Simulation summary

We ran transition-state theory on HSE06-D3(BJ)//r²SCAN+rVV10 on the reaction SiCl4 → SiCl3* + Cl* (opening one of the surface's Si-O bonds) on dried amorphous SiO2, with strained, exposed Si and 1.4 free OH per nm² (1.45 nm² cell, gas at 10 Pa) (remark: r2SCAN+rVV10 missed its lab check on sticking probabilities; one patch of a glass that a learned potential made; the product can fall back, so it assumes a further step that takes 1 s; the slab has a lower form) and found that its log10 of the site-normalized net reaction rate in s⁻¹ at 150 °C, with competing channels neglected is -1.4, its log10 of the site-normalized net reaction rate in s⁻¹ at 250 °C, with competing channels neglected is -1.1, its log10 of the site-normalized net reaction rate in s⁻¹ at 350 °C, with competing channels neglected is -1.6 and its log10 of the site-normalized net reaction rate in s⁻¹ at 450 °C, with competing channels neglected is -2.9.